intermetallic YPtGa (space group P-62m) / r2SCAN / lattice constant a 7.344 Å / lattice constant c 3.765 Å / density 10.02 g/cm³ / mean distance to the nearest neighbour 2.771 Å / shortest distance between two atoms 2.659 Å
CoCu2 (space group C2/m) / r2SCAN / net moment 0.60 μB/atom
tetrarooseveltite (bismuth arsenate), (001) slab, 5.8 Å thick layer / HSE06 / electron affinity 4.15 eV
Ge5SnN8 (space group Pm), neutral N vacancy (site 5 of 8), 28-atom cell, from the pure elements / r2SCAN / defect formation energy 1.35 eV
SnWO4 (space group I41md), (110) surface, 9.5 Å film / optB86b-vdW (remark: doubtful: it includes the strain energy of another functional's geometry) / surface energy 0.01 J/m2
GaInSb2 (space group P3m1), (11-20) surface, 9.1 Å film / PBE / surface energy 0.30 J/m2
Mo2SeS3, sheet / PBE / ionization energy 5.76 eV
indium gallium sulfide InGa3S4, sheet / RPBE (remark: doubtful) / ionization energy 6.30 eV
argutite (germanium dioxide), (001) slab, 5.8 Å thick layer / PBE / electron affinity 5.77 eV
δ-tungsten mononitride / r2SCAN / lattice constant a 2.857 Å / lattice constant c 2.900 Å / density 16.03 g/cm³ / mean distance to the nearest neighbour 2.196 Å / shortest distance between two atoms 2.196 Å; vs measured: a = 2.893, c = 2.826 Å (simple hexagonal, 298 K), density = 15940 kg/m³ (hexagonal)
aluminum nitride (space group F-43m), (110) slab, 4.6 Å thick layer / PBE (remark: doubtful: it includes the strain energy of another functional's geometry) / surface energy 2.36 J/m2
Ta2NbPC2 (space group Pm) / LDA / density of states within about 0.4 eV of the Fermi level 0.564 states/eV per atom